DFT results

crystal, space group, system, method, remark, surface energy [J m⁻²]
InAg8Au2, "C2/m, No. 12", "(001)-oriented surface, d_slab = 12.5 Å", AM05, doubtful: it includes the strain energy of another functional's geometry, 1.38
Au6MgBa2Si, "R-3m, No. 166", "(11-20)-oriented surface, d_slab = 10.1 Å", SevenNet-0 (machine-learned potential), -, 0.52
Au2CsF7, "C2/c, No. 15", "(001)-oriented surface, d_slab = 9.4 Å", HSE06 hybrid DFT, -, 0.07
Au5Ti3, "P4/mmm, No. 123", "(110)-oriented surface, d_slab = 7.2 Å", r2SCAN meta-GGA, -, 1.33
Cu8Au2Ge, "C2/m, No. 12", "(110)-oriented surface, d_slab = 9.6 Å", HSE06 hybrid DFT, doubtful: it includes the strain energy of another functional's geometry, 1.20
CoNi5, P-6m2, "(11-20) surface, 4.9 Å film", HSE06 hybrid DFT, doubtful: it includes the strain energy of another functional's geometry, 1.64
ZnAg4Mg2Ba, "R-3m, No. 166", "(11-20)-oriented surface, d_slab = 11.5 Å", r2SCAN+SOC, doubtful: it includes the strain energy of another functional's geometry, 0.70
potassium hexafluoroiridate(V), "R-3m, No. 166", "(11-20)-oriented surface, d_slab = 3.8 Å", r2SCAN+SOC, doubtful: it includes the strain energy of another functional's geometry, 0.08
Ga2Pt2Ca, "P4/nmm, No. 129", "(100)-oriented surface, d_slab = 4.1 Å", r2SCAN+rVV10, -, 1.27
ZnCaP, "C2/m, No. 12", "(110)-oriented surface, d_slab = 11.2 Å", r2SCAN meta-GGA, -, 1.15
Rb2AsOF5, "I4mm, No. 107", "(100)-oriented surface, d_slab = 5.9 Å", r2SCAN meta-GGA, -, 0.18
Sn2CaTe3, "P-3m1, No. 164", "(10-10)-oriented surface, d_slab = 7.7 Å", MACE-MPA-0 (machine-learned potential), -, 0.34
InHg2CuSe4, "Cm, No. 8", "(010)-oriented surface, d_slab = 8.4 Å", r2SCAN meta-GGA, -, 0.24
Al2PdFe, "P4/mmm, No. 123", "(110)-oriented surface, d_slab = 8.3 Å", AM05, doubtful: it includes the strain energy of another functional's geometry, 2.22
CoFe5, "P-3m1, No. 164", "(11-20)-oriented surface, d_slab = 7.9 Å", HSE06 hybrid DFT, doubtful: it includes the strain energy of another functional's geometry, 2.23
Pt2B, Pnnm, "(010) surface, 11.2 Å film", DFT (PBEsol), -, 2.30